Simulation summary

- α-cristobalite SiO2(101) with 4.9 F per nm², etch step (*O)SiF3 + F(g) → *O• + SiF4(g) (F• breaking the last Si-O back bond, from the Si side; once the site has reacted with 2 HF), 1.63 nm² cell: transition-state theory on HSE06-D3(BJ)//r2SCAN+rVV10 with a ωB97M-V cluster correction (remark: r2SCAN+rVV10 missed its lab check on barriers; a barrierless path may exist; semilocal DFT tends to lower or remove radicals' barriers) log10 of the rate of crossing the barrier in s⁻¹ (from the gas at 1 Torr, per free site, 25 °C) -3.0, log10 of the rate of crossing the barrier in s⁻¹ (from the gas at 1 Torr, per free site, 250 °C) 0.0, log10 of the rate of crossing the barrier in s⁻¹ (from the gas at 1 Torr, per free site, 600 °C) 1.7